DFT results

r2SCAN gives an O vacancy with added S near the interface of amorphous HfO2 on amorphous InGa3Zn2O8 (0.7 Å into the amorphous InGa3Zn2O8 from interface 1) (remark: one site in one model; a metastable level in HSE06; the glass itself may hold the carrier; includes a wider rearrangement of the stack; the same calculation in HSE06 missed its lab check) a thermodynamic charge-state transition energy (+5/+4) measured from the valence band top of amorphous InGa<sub>3</sub>Zn<sub>2</sub>O<sub>8</sub> of 1.22 eV.